When a Si dangling bond (backed by three Si) with added Cl near the interface of nitrided SiO2 on Si(001) (Si side of interface 1, d = 1.4 Å) is calculated with DFT-HSE06 (remark: one site in one model; shallow levels aren't counted; a lower structure may be missing), the q for all E$_F$ within the Si band gap is 0.00 e.
When interstitial O near the Si$_4$O$_5$N$_2$/Si(001) interface (8.1 Å into the Si from interface 1, bonded to 2 Si at charge 0) is calculated with DFT-HSE06 (remark: one site in one model; shallow levels aren't counted), the q for all E$_F$ within the Si band gap is 0.00 e.
We ran DFT-r2SCAN on a Si dangling bond (backed by three Si) with added H near the interface of HfO2/SiO2 on Si(001) (model 2) (0.8 Å into the Si from interface 1, the upper (001) face of Si against SiO2) (remark: one site in one model; shallow levels aren't counted; a lower structure may be missing) and found that its q for all E$_F$ within the Si band gap is 0.00 e.
We ran DFT-r2SCAN on O-vacancy defect near the interface between HfO$_2$ and Si(001) (defect 2.7 Å deep in amorphous HfO$_2$ from its interface (no. 1) with the top surface of (001)-oriented Si, at a site bound to 3 Hf) (remark: one site in one model; shallow levels aren't counted; a nearby site is lower; a lower state of another sort isn't counted; a lower structure may be missing) and found that its q for all E$_F$ within the Si band gap is 2 e.
When a Si dangling bond (backed by two Si and one O) with added OH near the interface of Al2O3 on Si(001) (depth 0.6 Å in the Si, lower (001) face against Al$_2$O$_3$, interface 2) is calculated with DFT-r2SCAN (remark: one site in one model; shallow levels aren't counted; a lower structure may be missing; the passivant also bonds to other atoms), the q for all E$_F$ within the Si band gap is 0.00 e.
When an N dangling bond (backed by two Si) near the interface of Si2N2O on Si(001) (4.6 Å into the amorphous Si2N2O from interface 1) is calculated with DFT-r2SCAN (remark: one site in one model; shallow levels aren't counted), the q for all E$_F$ within the Si band gap is -1 e.